| Crystal | Space group | Functional | Enthalpy of formation [eV per atom] |
|---|---|---|---|
| Sr-Pb compound Sr₂Pb | #62 | DFT-r2SCAN | -0.72 |
| TiWS4 | P63/mmc | r2SCAN+rVV10 | -1.18 |
| VGe (vanadium germanide) | #221 | DFT-r2SCAN | -0.14 |
| BaZnPtTe3 | P2/m | DFT-r2SCAN | -0.96 |
| LiSn2As2 | R3m | rev-vdW-DF2 | -0.25 |
| CsFeSiO₄ | #216 | DFT-r2SCAN | -2.35 |
| Sr-Ti-Cu compound SrTiCu | #129 | DFT-r2SCAN | -0.07 |
| WFe₂B₄ (tungsten iron boride) | #71 | DFT-r2SCAN | -0.26 |